## monoclinic MnIrTe4 (P2/m, no. 10)
r2SCAN+rVV10 results
E_f: -0.34 eV atom⁻¹

## MgSnSiO5 (Cc)
MACE-MPA-0 (machine-learned potential) results
GH: 66.03 GPa
Young's modulus E in the Hill approximation: 166.7 GPa
Voigt-Reuss-Hill Poisson ratio ν_VRH: 0.263
longitudinal acoustic velocity (polycrystalline average): 6.945 km s⁻¹
speed of sound (shear waves, polycrystal): 3.941 km s⁻¹
Debye characteristic temperature from elastic data: 565.7 K

## Ta2W2CN3 (Pm)
r2SCAN results
electron-phonon resistivity at 300 K: 24.8 micro-ohm cm

## orthorhombic K2Rb2SeS (Pmn21, no. 31), under biaxial strain of -0.5% in the (010) plane
HSE06 results
theoretical min. direct gap: 3.070 eV